Formula  Case  Theory  Remark  Result
m-hafnium(IV) oxide  S(O)-Cu(i), charge 0, spin 1/2, on the O site with 3 Hf at a mean 2.08 Å, about C1 symmetry  DD-PBE0 on HSE06 geometries  this charge is never the stable one  total spin-up minus spin-down population of the Cu atoms 0.27 electrons; total spin-up minus spin-down population of the Hf atoms 0.35 electrons; total spin-up minus spin-down population of the O atoms 0.36 electrons; total spin-up minus spin-down population of the S atoms 0.01 electrons
zincite (zinc monoxide)  Cu(Zn)-Li(Zn), charge -1, spin 1/2, about Cs symmetry  PBEsol on HSE06 geometries  -  total spin-up minus spin-down population of the Cu atoms 0.59 electrons; total spin-up minus spin-down population of the Li atoms 0.00 electrons; total spin-up minus spin-down population of the O atoms 0.37 electrons; total spin-up minus spin-down population of the Zn atoms 0.03 electrons